Computed values

SevenNet-0 (machine-learned potential) gives CaRu<sub>2</sub>S<sub>6</sub> in P-31m an elastic tensor component C<sub>44</sub> of 27.00 GPa, a highest Γ-point phonon frequency of the simulation cell of 359.3 cm⁻¹, an isotropic Poisson ratio (VRH) of 0.348, a longitudinal sound velocity v<sub>l</sub> (polycrystalline) of 5.358 km s⁻¹, a transverse acoustic velocity v<sub>T</sub> in polycrystalline form of 2.588 km s⁻¹ and a Debye temperature Θ<sub>D</sub> from the average sound velocity of 325.0 K. DFT-HSE06 gives a (100)-oriented slab of CuTiW (thickness ≈ 8 Å, indices referred to the ordered cell, Pt substituted for the outermost Cu) a workfunction of 4.1 eV. PET-OMat-S (machine-learned potential) predicts that a neutral yttrium-on-aluminum antisite (YAl) (9-fold site) in Al<sub>5</sub>PdY<sub>3</sub> in P31m (27-site supercell, all Δμ = 0 relative to the elemental phases) has an E<sub>f</sub> of 2.9 eV. PBEsol+U predicts that Ba<sub>2</sub>CoO<sub>6</sub>U in Fm-3m has a largest single-site spin moment (m<sub>max</sub>) of 2.627 μB. DFT-HSE06 gives CaMoO4 in P4/nbm a formation energy per atom of -2.5 eV/atom. When CaMoO4 (tetragonal, I41/a) is measured, the formation enthalpy is -1546 kJ/mol (298 K). DFT-r2SCAN predicts that an ordered W<sub>0.5</sub>Mo<sub>0.5</sub>Si(110) slab in P4mm (6.7-Å-thick slab) has a surface energy per unit area of 2.3 J/m^2. DFT (LDA) predicts that germanium on the nitrogen site (GeN) (site 5 of 6) in BaN<sub>6</sub> (barium diazide) in P2<sub>1</sub>/m (substituted fraction x = 1/48) has a total magnetization of the cell of 1 μB and a largest single-site spin moment (m<sub>max</sub>) of 0.513 μB. DFT-HSE06 predicts that a neutral Mg-on-Sr antisite (8-fold site) in Sr4Mg3Al in P4/mmm (32-atom cell, from the pure elements) (remark: doubtful: it includes the strain energy of another functional's geometry) has an E<sub>f</sub> of 0.4 eV. optPBE-vdW predicts that nickel on the gold site (NiAu) in AuCo<sub>2</sub>Sc<sub>5</sub> in Fmmm (substituted fraction x = 1/4) has a near-Fermi-level density of states (DOS, window half-width ≈ 0.4 eV) of 1.071 states/eV per atom. DFT-HSE06 predicts that BNi<sub>2</sub>Pt in Cmcm has a formation energy per atom of -0.2 eV/atom. PET-OMat-S (machine-learned potential) gives Co<sub>2</sub>FePt in I-4m2 an elastic tensor component C<sub>44</sub> of 108.4 GPa, an isotropic Poisson ratio (VRH) of 0.267, a longitudinal sound velocity v<sub>l</sub> (polycrystalline) of 4.509 km s⁻¹, a transverse acoustic velocity v<sub>T</sub> in polycrystalline form of 2.542 km s⁻¹ and a Debye temperature Θ<sub>D</sub> from the average sound velocity of 363.6 K. r2SCAN+SOC predicts that BaRh2B2 in I4/mmm has a near-Fermi-level density of states (DOS, window half-width ≈ 0.2 eV) of 0.234 states/eV per atom. DFT-HSE06 predicts that a HfNW(11-20) slab in P3m1 (7.8-Å-thick slab) has a workfunction of 3.2 eV. PET-OMat-S (machine-learned potential) gives a B<sub>2</sub>Ti<sub>2</sub>W(100) slab in P4/mbm (12.0-Å-thick slab) a surface energy per unit area of 3.3 J/m^2. optB88-vdW gives Te substituting for As in Li4BaAs2 in R-3m (1 in 14) (remark: doubtful: it includes the strain energy of another functional's geometry) a substitution energy of -0.1 eV. BLYP predicts that Na2PdO3 in C2/m has a calculated width of the largest electronic gap close to E<sub>F</sub> of 1.124 eV and a calculated HOMO-LUMO gap of 1.124 eV.